Simulation summary

Formula	Symmetry	System	Method	Remark	Result
8-formula-unit CaTiO3 perovskite supercell with 1 Mg substituted for Ti and 2 La for Ca	-	most stable configuration found, fully relaxed, P1 symmetry, pseudocubic a ≤ b ≤ c	r2SCAN+rVV10	this method missed its lab check; the perovskite cell's tilts and polarity may come from its cation order; functionals disagree on how polar it is; the cell is polar, so this may be a frozen ferroelectric's response	soft phonon frequency for polarization along a 83 cm^-1; soft-mode frequency along the b axis 135 cm^-1; soft-mode frequency along the c axis 89 cm^-1; fractional soft-mode contribution to ε_ion along a 0.36; fraction of the b-axis ionic permittivity due to the soft mode 0.27; soft-mode fraction of the ionic dielectric constant along c 0.18
NbNiP	Pnma, No. 62	r2SCAN-relaxed structure, b < a < c	LAK	-	ballistic conductance per unit area across the (111) plane 0.179 ×10¹⁵ S/m²